DFT results

HISS run on barium lanthanum tin oxide (BaLa2SnO6) in #14, (001)-oriented surface, 13.1 Å film finished: ionization energy = 5.02 eV
DFT-PBEsol run on RbCaSb in P4/nmm, (100) surface, 8.0 Å film finished: ionization energy = 3.54 eV
r²SCAN+D3(BJ)-ATM run on calcium silver fluoride (Ca3Ag2F8) in #10, (001)-oriented surface, 9.6 Å film finished: ionization energy = 6.50 eV
r²SCAN+rVV10 run on rubidium lithium bromide (RbLiBr2) in #71, (100)-oriented surface, 10.7 Å film finished: ionization energy = 6.17 eV
DFT-r2SCAN run on AgBiOSe in #129, (101)-oriented surface, 3.7 Å film finished: ionization energy = 4.56 eV
HISS run on cesium beryllium fluoride (CsBeF3) in #19, (001)-oriented surface, 19.4 Å film finished: ionization energy = 9.58 eV
HSE12s run on tetragonal double perovskite strontium zinc tungstate, (100)-oriented surface, 8.3 Å film finished: ionization energy = 6.66 eV
DFT-r2SCAN run on lanthanum scandate (LaScO3) in #187, (11-20)-oriented surface, 17.8 Å film finished: ionization energy = 5.03 eV